DFT results

K$_2$ZnGe$_2$O$_6$ (C222$_1$)
functional: PBEsol+D3
calculated max. energy gap near E$_F$: 3.072 eV
calculated gap between the highest occupied and lowest unoccupied levels: 3.072 eV

HfTi3Zn4 (P4/mmm), neutral Hf-on-Ti antisite (site 1 of 2), 32-atom cell
functional: MS0
calculated gap between the highest occupied and lowest unoccupied levels: 0.000 eV

V$_3$W$_4$C$_2$N$_5$ (P3m1), Si on the C site (Si$_{\mathrm{C}}$) (site 1 of 2), 16.7% Si substitution
functional: DFT-PBEsol
DOS near E$_F$ (about ±0.4 eV): 0.308 states/eV per atom

Sn3Ge2Si7 (Cm), neutral Sn vacancy (next to 1 Ge, 1 Si and 2 Sn), 36-atom cell
functional: DFT-PBEsol
DOS near E$_F$ (about ±0.4 eV): 0.148 states/eV per atom

Fe5Pt3 (Cmmm), neutral Fe vacancy (site 3 of 3), 32-atom cell, Pt-rich
functional: OFR2
remark: doubtful: it includes the strain energy of another functional's geometry
defect formation energy: 1.40 eV

Sc2Se (P63/mmc), Ta substituting for Sc, 1 in 16
functional: DFT (LDA)
DOS near E$_F$ (about ±0.4 eV): 1.228 states/eV per atom

ZrPdSi (P-62m)
functional: DFT-PBEsol
elastic tensor component C$_{33}$: 253.5 GPa
elastic tensor component C$_{44}$: 114.1 GPa
Poisson's ratio (Hill): 0.296
longitudinal sound speed in the polycrystalline material: 6.062 km s⁻¹
transverse acoustic velocity v$_T$ in polycrystalline form: 3.266 km s⁻¹
θ$_D$ from the mean sound velocity: 429.7 K

Pt8In2P (P4/mmm), neutral In-on-Pt antisite (site 3 of 3), 33-atom cell, from the pure elements
functional: DFT (r2SCAN)
defect formation energy: 0.58 eV

Hf$_5$Rh$_4$Cu (P4/mmm)
functional: DFT (LDA)
DOS near E$_F$ (about ±0.4 eV): 0.810 states/eV per atom

Se (Pm-3m), (111) surface, 16.1 Å film
functional: hybrid DFT (HSE06)
remark: doubtful: it includes the strain energy of another functional's geometry
E$_{surf}$: 0.39 J m-2
observed: Se (P3121): mean surface energy = 0.291 J/m² (sessile drop)

La$_2$Pt$_3$SnSi$_4$ (P-4m2), neutral Pt-on-Si antisite (PtSi) (site 2 of 3), 30 atoms per supercell
functional: DFT-PBEsol
DOS near E$_F$ (about ±0.4 eV): 0.338 states/eV per atom

InGeO$_3$ (P-31m), Sb on the Ge site (SbGe), substituted fraction x = 1/6
functional: MACE-MPA-0 (machine-learned potential)
substitution energy E$_{sub}$: 0.52 eV